Calculated properties

At the r²SCAN+rVV10 level, CdZn<sub>2</sub>Te<sub>3</sub> (space group Cc) shows a κ<sub>lat</sub> along the a axis at 300 K from the phonon Boltzmann equation in r2SCAN of 6.18 W/m-K, a b-axis lattice thermal conductivity at 300 K from the Boltzmann transport equation with r2SCAN of 5.47 W/m-K, a lattice thermal conductivity along the c axis at 300 K (BTE, r2SCAN) of 5.96 W/m-K, a mean free path above which phonons carry half of the heat at 300 K (Boltzmann transport, r²SCAN) of 184.1 nm, an isotropic average of the lattice thermal conductivity tensor at 300 K without isotopic disorder (phonon Boltzmann equation, r2SCAN meta-GGA) of 5.97 W/m-K and a 4-phonon to total scattering rate ratio τ<sub>4ph</sub>⁻¹/τ<sub>tot</sub>⁻¹ for heat-carrying modes at 300 K (r2SCAN with dispersion correction) of 17.7 %.
At the r2SCAN level, Zr4AsTe5 (space group C2/m) shows a bulk modulus of 29 GPa.
At the r2SCAN level, MgSbO<sub>3</sub> (space group R3) shows a cell volume per atom of 11.7 Å³/atom.
According to r²SCAN, from the Fermi surface, YAl<sub>2</sub>Si<sub>2</sub> (space group P-3m1) has a mean free-carrier plasma frequency ω<sub>pl</sub> of 4.78 eV.